[r²SCAN+rVV10] hexagonal tungsten diselenide (0001) with a tetragonal Ca4Sb2O(001) overlayer: ideal work of separation = 0.390 J/m², d_min (film–substrate) = 3.26 Å, potential step due to the interface dipole = -0.173 eV